DFT results

r2SCAN+rVV10 with HSE06 band edges gives 1L-SnS/1L-PdSe2 a CBM of SnS relative to PdSe2 of 0.555 eV.
r2SCAN+rVV10 with HSE06 band edges gives the SrTiO3(110) (Pm-3m)/GdScO3(100) (Pnma) interface (remark: 4f levels left out) a VBM of SrTiO3 relative to GdScO3 of 0.212 eV and a CBM of SrTiO3 relative to GdScO3 of -2.74 eV.
r2SCAN gives Co4Ta4Si7 [I4/mmm] a mass density of 10.05 g/cm3, a decomposition energy (negative if stable) of -4 meV/atom, an E_coh of 6.11 eV/atom and a DOS at the Fermi level of 0.43 per eV per atom.
r2SCAN+rVV10 gives SrCN2(01-12) (R-3m) covered by HfTe3(10-1) (P21/m) (remark: this method failed a lab check: work of separation) a work of separation (WoS) of 0.497 J m⁻².
r2SCAN+rVV10 with HSE06 band edges predicts that Rb2TeCl6(100) (Fm-3m) contacted by Co(110) (Fm-3m), coincidence cell 3 (remark: this method failed a lab check: a barrier's change between two metals on one substrate) has a ΦBn of 1.24 eV and a ΦBp of 1.84 eV.
r2SCAN+rVV10 with HSE06 band edges predicts that Cs2PtCl6(100) (Fm-3m) contacted by VN(100) (Fm-3m) (remark: this method failed a lab check: a barrier's change between two metals on one substrate) has a ΦBn of 0.614 eV and a ΦBp of 2.54 eV.
r2SCAN+rVV10 gives In(101) (I4/mmm) covered by MnGa(001) (P4/mmm) a work of separation (WoS) of 2.28 J m⁻² and a shortest interatomic distance across the interface of 2.74 angstrom.
r2SCAN+rVV10 gives WC(11-20) (P-6m2) covered by Nb5Ge3(101) (I4/mcm) a work of separation (WoS) of 5.00 J m⁻², a shortest interatomic distance across the interface of 1.99 angstrom and a contact potential difference (CPD) of -1.02 eV.
r2SCAN+rVV10 with HSE06 band edges gives YOI on ZrNBr (remark: this method failed a lab check: barrier for holes) a VBM of ZrNBr relative to YOI of -0.165 eV.
r2SCAN+rVV10 predicts that LiO(10-10) (P63/mmc) covered by Au(110) (Fm-3m) has a shortest interatomic distance across the interface of 2.59 angstrom and an interface dipole of 1.63 eV.
r2SCAN+rVV10 predicts that P-3m1 PtSe2(0001) on Fdd2 Ag2O3(010) has a shortest interatomic distance across the interface of 1.65 angstrom and an interface dipole of -1.35 eV.
r2SCAN gives ordered Zr0.8Ti0.2N [I4/m] a volume per atom of 11.6 Å^3/atom.